Simulation summary

We ran DFT (r2SCAN) on NaPd2Ag [I4/mmm] and found that its formation energy is -0.06 eV/atom. When Sc₄Se₃S [Cmmm] is calculated with r²SCAN+rVV10, the formation energy is -1.92 eV/atom.